Simulation summary

Calculations on non-polar orthorhombic (Pbcn) HfO2 with Y on 12.5% of the cation sites, Ge on 6.25% of the cation sites and compensating vacancies on 3.12% of the O sites (stress-free, one quasi-random Hf26Y4Ge2O62 cell) with HSE06 on r2SCAN+rVV10 geometries (remark: not checked against measurements) yield a highest filled level relative to the polar Pca21 phase's (aligned at the anions) of -0.26 eV and a lowest empty level relative to the polar Pca21 phase's (aligned at the anions) of -0.44 eV.
With RPBE//r2SCAN+rVV10, we obtain for the reaction Al* + PMe3(g) → Al(PMe3)* at a top Al atom (originally bonded to 5 F) on AlF3 (amorphous) (1.39 nm² cell) (remark: not checked against measurements; a state may be metastable; one site of one small amorphous model) a reaction energy of the ligand's uptake of -0.60 eV.
Calculations on the gas-phase ion-pair formation e⁻ + SnH3Ph → SnH2Ph⁺ + H⁻ + e⁻ with B2GP-PLYP-D3(BJ)//ωB97X-D3(BJ) (remark: not checked against measurements) yield a thermochemical threshold energy at 0 K of 9.26 eV.
Calculations on O interstitial in amorphous In-Ga-Zn-O (In:Ga:Zn = 10:1:1) (charge -2, as an oxide ion, with O bonded to In at 2.13 Å, In at 2.14 Å, In at 2.24 Å, In at 2.45 Å) with r2SCAN meta-GGA (remark: a learned potential made the glass) yield a highest harmonic wavenumber of the defect's atoms, with the host held of 478 cm-1 and a Bader charge of that O of -1.31 e.
Calculations on an isolated pair of neutral Cu and Xe atoms (lowest electronic state found, head-on collision, by centre-of-mass energy) with scalar-relativistic PBE0 (remark: not checked against measurements) yield a distance of closest approach (at 1000 eV) of 0.640 Å and a distance of closest approach (at 3000 eV) of 0.4579 Å.
Calculations on thermal ALD of Rh on Rh(111) from Rh(MeCp)(chd), then NH3, then H2 (doses: 10 Pa for 2 s then 100 Pa for 10 s then 100 Pa for 10 s, with 5 s purges, chd: 1,3-cyclohexadiene) with a mean-field microkinetic model on r2SCAN+rVV10//rev-vdW-DF2 (worse than guessing on published processes) (remark: this model missed its lab check; the model has no sink for the precursor's carbon, so any that stays limits growth; the slab's lower magnetic state isn't used; no growth of Rh; that may be false, as this functional puts deposition too far uphill) yield a net Rh growth per cycle (300 °C) of 0.13 atoms/nm².
With ωB97M-V//ωB97X-D3(BJ), we obtain for the gas-phase dissociation CF3COMe → CH3C(O)CF2 + F (parent molecule: 1,1,1-trifluoroacetone) (remark: not checked against measurements) a bond dissociation energy at 0 K of 4.93 eV.
With detailed balance with unit sticking on optB88-vdW//rev-vdW-DF2, we obtain for adsorbed Al(N(CH3)2)3 on the aluminum-terminated (110) surface of Al3Ta (remark: the same calculation in rev-vdW-DF2 missed its lab check on binding energies) a log10 of the desorption rate constant in s⁻¹ (200 °C) of -11.2, a log10 of the desorption rate constant in s⁻¹ (300 °C) of -5.8 and a log10 of the desorption rate constant in s⁻¹ (400 °C) of -2.1.
With r2SCAN meta-GGA, we obtain for Ni2NbAl in Fm-3m, cubic (r2SCAN structure) (remark: the lattice has imaginary phonons at 295 K in one or more functionals) a product ρλ of resistivity and mean free path (constant mean free path) of 12.6 ×10⁻¹⁶ Ω m².
With HSE06 on r2SCAN geometries, we obtain for an O atom (bonded to 1 Ga and 3 Zn; 3.73 Å from the defect) at an O vacancy (charge +2; the missing O was bonded to 2 In, 1 Ga and 1 Zn; nearest metals Ga at 2.0 Å, In at 2.1 Å, In at 2.5 Å, Zn at 2.6 Å and Zn at 3.2 Å) in a-In–Ga–Zn–O with cation ratio In:Ga:Zn = 4:2:3 (remark: such values missed their lab check; a learned potential made the glass) a quadrupole coupling C_Q of ¹⁷O of 3.55 MHz.
With r2SCAN meta-GGA, we obtain for Zn impurity at the Sigma 3 (111) symmetric tilt boundary about [1-10] in bcc Mo (substituting on the most compressed Mo site, one solute atom per 0.69 nm²) (remark: this method missed its lab check) a segregation energy from a substitutional site in bulk Mo (negative if bound) of -0.61 eV.
With LAK ΔSCF on r2SCAN geometries, we obtain for an O atom (neighbours Ga at 1.88 Å (which has 4 O), Ga at 2.03 Å (5 O), In at 2.12 Å (5 O); 2.09 Å from the defect) at an O vacancy (charge +2; the missing O was bonded to 1 In, 1 Ga and 2 Zn; nearest metals Ga at 1.9 Å, In at 2.1 Å, Zn at 2.5 Å, Zn at 2.5 Å and In at 3.7 Å) in a-InGaZnO4 model prepared by cooling at 3 K/ps (remark: not checked against measurements; a learned potential made the glass; without the cell's charged background, about 0.2 eV higher per unit of positive charge) a core-level O 1s binding-energy shift (relative to its element's mean in the defect-free film) of 0.36 eV.
With PBE0-D3(BJ), we obtain for gaseous ZnH(OtBu) a Zn-H distance (centre to ligand) of 1.497 Å, a Zn-O distance (centre to ligand) of 1.764 Å, an intrinsic atomic orbital charge on the central Zn of 1.20 e and a Bader charge on the central Zn of 0.94 e.
Calculations on a C atom (bonded to 3 H and N; one of 8 alike) of intact adsorbed Mo(NMe2)4 on amorphous Si3N4 with areal densities of 4.3 × 10¹⁴ NH2/cm² and 4.3 × 10¹⁴ NH/cm² (coverage 0.86 per nm²) with HSE06 ΔSCF on r2SCAN+rVV10 geometries (remark: its lab check passed, but had no case like this; one small patch, and a learned potential made the glass; the surface is metastable, as it has a lower form; partly dissociated, with a bond stretched by over 18%; a bond of the surface opens) yield a core-level C 1s binding energy (from the vacuum level of the adsorbate-free surface, calibrated to one measured line) of 290.02 eV.
Calculations on gaseous ZnCpMe with PBE0-D3(BJ) yield a dipole moment of 0.14 D, a HOMO energy of -6.75 eV, a computed HOMO-LUMO gap of 6.44 eV, a zero-point energy of 311.8 kJ/mol, a standard entropy at 298 K of 355 J/(mol K) and a harmonic wavenumber of the strongest infrared band of 807 cm-1.
Calculations on a slab model of the orthorhombic Pca21 ZrO2 (100) surface (free-standing, 6 cation layers) (polar axis c, with 4 H2O taken up on each face per 26 Å² cell) with HSE06 on r2SCAN+rVV10 geometries (remark: not checked against measurements; some molecules are loosely bound and turn easily; sensitive to the arrangement of H) yield a magnitude of the difference between its faces' vacuum levels of 1.57 eV and a change in ionisation energy from the bare film (from the bulk band edge, mean of both faces) of -1.28 eV.
With optB88-vdW//rev-vdW-DF2, we obtain for CHCHCH adsorbed on Si-terminated TaSi2(10-12) (remark: the same calculation in rev-vdW-DF2 missed its lab check) a formation energy (against CH4(g) and H2(g)) of 2.34 eV.
Calculations on the reaction B-N + H2 → B-H + H-N of one molecule with one B-N bond in sp²-bonded amorphous BN (at one 1.44 Å bond picked as typical, with the attacked B bonded to 3 N, and the leaving N to 3 B at angles of 110° and 119° to the bond) with r2SCAN+rVV10 (remark: the glass is a bond-switching model; other bonds change too) yield a zero-point correction to the transition-state energy (relative to the free gas and the empty glass) of 0.18 eV.
With ωB97M-V/C-PCM//B3LYP-D4, we obtain for the aqueous process that converts HF + Al(OH)2(OAlF2(H2O))(H2O) to AlF3(H2O) + Al(OH)3(H2O) (undissociated molecules at 1 mol/L in pure water, no explicit solvent) (remark: checked against only a few measurements) a Gibbs energy of reaction at 25 °C of -3.6 kJ/mol.
With r2SCAN on PBEsol geometries, we obtain for titanium atoms randomly occupying silicon lattice sites in TiSi2 in Cmcm, orthorhombic (3.0 per 100 lattice sites, or 5% of the Si sites) a density of states at the Fermi level of 0.30 states/(eV atom).
With scalar-relativistic r2SCAN, we obtain for an isolated pair of neutral Rb and W atoms (lowest electronic state found, spin-unrestricted) a net number of unpaired spins (0.8 Å apart) of 1, a net number of unpaired spins (0.9 Å apart) of 1, a net number of unpaired spins (1 Å apart) of 3, a net number of unpaired spins (1.1 Å apart) of 1, a net number of unpaired spins (1.2 Å apart) of 1 and a net number of unpaired spins (1.3 Å apart) of 3.
Calculations on the reaction Hf(acac)4* → Hf vacancy + Hf(acac)4(g) at a top Hf atom (originally bonded to 5 F and 1 O) on am-HfO2 with 6.7 F per nm² of surface (1.19 nm² cell) with rev-vdW-DF2//r2SCAN+rVV10 (remark: not checked against measurements; a state may be metastable; crowded by its periodic images; one patch of a glass that a learned potential made; the surface is metastable, as it has a lower form) yield a desorption energy of the etch product of 3.64 eV.
With r2SCAN meta-GGA, we obtain for an O atom (bonded to 1 In, 1 Ga and 1 Zn; 3.56 Å from the defect) at interstitial H (charge +1; as a hydroxyl; nearest metals Zn at 2.3 Å, Ga at 2.4 Å, Zn at 2.7 Å, In at 2.8 Å and Ga at 2.9 Å) in a-In–Ga–Zn–O with cation ratio In:Ga:Zn = 3:1:2 (remark: such values missed their lab check; a learned potential made the glass) a quadrupole coupling C_Q of ¹⁷O of -4.36 MHz and a field-gradient asymmetry η of 0.46.
With rev-vdW-DF2, we obtain for an ordered monolayer of the thiol C10H5F17S (R-SH → RS* + H*, R = 1H,1H,2H,2H-perfluorodecyl, H* on a surface anion) on clean TiO2 anatase (101) (3.45 molecules per nm², 2 per cell) (remark: this kind of calculation missed its lab check; such changes were mostly too negative; protons moved, so the layer isn't quite the equation's product) a change in work function on coating (the step in the vacuum level, with no band bending) of 0.25 eV.